First-principles data

With ωB97M-V//ωB97X-D3(BJ), we obtain for a gas-phase ligand-exchange intermediate (reactants WH2(O)Cl2 + BH3, products WH3(O)Cl + BH2Cl) (singlet, with both the reactant and the product bonds) (remark: not checked against measurements) an enthalpy at 298 K relative to the separated reactants of -86.8 kJ/mol.
Calculations on the reactant complex of the gas-phase ligand exchange NiCp(NO) + AlH3 → NiH(NO) + AlH2Cp (2S+1 = 1) with r2SCAN-D4//ωB97X-D3(BJ) (remark: not checked against measurements; spin-contaminated) yield an enthalpy at 298 K relative to the separated reactants of -36.7 kJ/mol.
Calculations on the reactant complex of the gas-phase oxidative addition Rh(EtCp) + CH3OH → RhH(CH3O)(EtCp) (on the triplet surface) with ωB97M-V//ωB97X-D3(BJ) (remark: not checked against measurements) yield an enthalpy at 298 K relative to the separated reactants of -65.7 kJ/mol.
Calculations on the post-reaction complex of the ligand exchange TaHF4 + AlH3 → TaH2F3 + AlH2F in the gas phase (2S+1 = 1) with PBE0-D3(BJ)//ωB97X-D3(BJ) (remark: not checked against measurements) yield an enthalpy at 298 K relative to the separated reactants of -140.2 kJ/mol.
Calculations on the reactant complex of the gas-phase protolysis ScCp2Cl + CH3OH → Sc(CH3O)CpCl + CpH (2S+1 = 1) with PW6B95-D3(BJ)//ωB97X-D3(BJ) (remark: not checked against measurements) yield an enthalpy at 298 K relative to the separated reactants of -78.7 kJ/mol.
Calculations on the reactant complex of the gas-phase ligand exchange AlH(C2H5)2 + AlH3 → AlH2(C2H5) + AlH2(C2H5) (2S+1 = 1) with PBE0-D3(BJ)//ωB97X-D3(BJ) (remark: not checked against measurements) yield an enthalpy at 298 K relative to the separated reactants of -156.8 kJ/mol.
Calculations on the post-reaction complex of the abstraction Si(OCH3)4 + O → Si(OCH2)(OCH3)3 + OH in the gas phase (on the triplet surface) with PBE0-D3(BJ)//ωB97X-D3(BJ) (remark: not checked against measurements) yield an enthalpy at 298 K relative to the separated reactants of -49.7 kJ/mol.
Calculations on the intermediate complex on the reactant side of the transition state for the gas-phase insertion MoCl5 + GeH2 → Mo(GeH2Cl)Cl4 (multiplicity: doublet) with PBE0-D3(BJ)//ωB97X-D3(BJ) (remark: not checked against measurements) yield an enthalpy at 298 K relative to the separated reactants of -128.3 kJ/mol.
With PBE0-D3(BJ)//ωB97X-D3(BJ), we obtain for the reactant complex of the gas-phase abstraction Si(CH3)3(N(CH3)2) + O → Si(CH2)(CH3)2(N(CH3)2) + OH (triplet) (remark: not checked against measurements) an enthalpy at 298 K relative to the separated reactants of -40.8 kJ/mol.
With PBE0-D3(BJ)//ωB97X-D3(BJ), we obtain for the product complex of the gas-phase ligand exchange AlHF2 + AlH3 → AlH2F + AlH2F (singlet) (remark: not checked against measurements) an enthalpy at 298 K relative to the separated reactants of -180.9 kJ/mol.
With r2SCAN-D4//ωB97X-D3(BJ), we obtain for the reactant complex of the gas-phase abstraction Ir(MeCp)(chd) + Cl → Ir(cyclo[CH2CHCHCHCHCH])(MeCp) + HCl (doublet; chd: 1,3-cyclohexadiene) (remark: not checked against measurements) an enthalpy at 298 K relative to the separated reactants of -174.8 kJ/mol.
Calculations on the reactant complex of the gas-phase protolysis Hf(OH)3I + H2O → Hf(OH)4 + HI (singlet) with PBE0-D3(BJ)//ωB97X-D3(BJ) (remark: not checked against measurements) yield an enthalpy at 298 K relative to the separated reactants of -56.1 kJ/mol.
With ωB97M-V//ωB97X-D3(BJ), we obtain for the product complex for the gas-phase protonolysis reaction RuF5 + HI → RuF4I + HF (quartet electronic state) (remark: not checked against measurements) an enthalpy at 298 K relative to the separated reactants of -129.6 kJ/mol.
Calculations on the product complex of the gas-phase protolysis Pt(MeCp)(CH3)3 + PH3 → Pt(CH3)3(PH2) + MeCpH (singlet; MeCpH: 1-methylcyclopentadiene) with PW6B95-D3(BJ)//ωB97X-D3(BJ) (remark: not checked against measurements) yield an enthalpy at 298 K relative to the separated reactants of 46.1 kJ/mol.
With PW6B95-D3(BJ)//ωB97X-D3(BJ), we obtain for the reactant complex of the gas-phase abstraction Ru(EtCp)(dmpd) + F → Ru(CH3C(CH2)CHC(CH2)CH2)(EtCp) + HF (doublet; dmpd: 2,4-dimethylpentadienyl) (remark: not checked against measurements) an enthalpy at 298 K relative to the separated reactants of -233.9 kJ/mol.
With ωB97M-V//ωB97X-D3(BJ), we obtain for the reactant complex of the gas-phase abstraction Ir(EtCp)(CO)2 + Cl → Ir(cyclo[C(CH2CH2)CHCHCHCH])(CO)2 + HCl (multiplicity: doublet) (remark: not checked against measurements) an enthalpy at 298 K relative to the separated reactants of -138.5 kJ/mol.
Calculations on the gas-phase adduct of Ta(CH3)3Cl2 with HCOOH preceding protonolysis to Ta(HCOO)(CH3)2Cl2 and CH4 (2S+1 = 1) with PW6B95-D3(BJ)//ωB97X-D3(BJ) (remark: not checked against measurements) yield an enthalpy at 298 K relative to the separated reactants of -32.3 kJ/mol.
With r2SCAN-D4//ωB97X-D3(BJ), we obtain for an intermediate of the gas-phase ligand exchange MoH(O)2Br + BH3 → MoH2(O)2 + BH2Br (singlet, with both the old and the new bonds) (remark: not checked against measurements) an enthalpy at 298 K relative to the separated reactants of -85.7 kJ/mol.
Calculations on an intermediate of the gas-phase protolysis RuCp2 + PH3 → Ru(PH2)Cp + CpH (singlet, whose only reacting bonds are the old Ru-C and the new Ru-P, off the path) with r2SCAN-D4//ωB97X-D3(BJ) (remark: not checked against measurements) yield an enthalpy at 298 K relative to the separated reactants of 117.3 kJ/mol.
Calculations on the reactant complex of the gas-phase protolysis MoO2(NH2)Br + NH3 → MoO2(NH2)2 + HBr (singlet) with r2SCAN-D4//ωB97X-D3(BJ) (remark: not checked against measurements) yield an enthalpy at 298 K relative to the separated reactants of -56.9 kJ/mol.
Calculations on the reactant complex of the gas-phase oxygen transfer NbHCp2 + N2O → NbH(O)Cp2 + N2 (on the triplet surface) with r2SCAN-D4//ωB97X-D3(BJ) (remark: not checked against measurements) yield an enthalpy at 298 K relative to the separated reactants of -36.2 kJ/mol.
Calculations on a gas-phase ligand-exchange intermediate (reactants NiCl2 + AlH(CH3)2, products NiHCl + Al(CH3)2Cl) (spin multiplicity 3, containing both old and new bonds) with r2SCAN-D4//ωB97X-D3(BJ) (remark: not checked against measurements) yield an enthalpy at 298 K relative to the separated reactants of -170.7 kJ/mol.
Calculations on an intermediate of the gas-phase oxidative addition TaHCp2 + SiH4 → TaH2(SiH3)Cp2 (triplet, with both the old and the new bonds) with PW6B95-D3(BJ)//ωB97X-D3(BJ) (remark: not checked against measurements; strong spin-orbit coupling is left out) yield an enthalpy at 298 K relative to the separated reactants of 61.1 kJ/mol.
With ωB97M-V//ωB97X-D3(BJ), we obtain for the gas-phase adduct of Ta(NH2)Cl4 with NH3 preceding protonolysis to Ta(NH2)2Cl3 and HCl (2S+1 = 1) (remark: not checked against measurements) an enthalpy at 298 K relative to the separated reactants of -97.3 kJ/mol.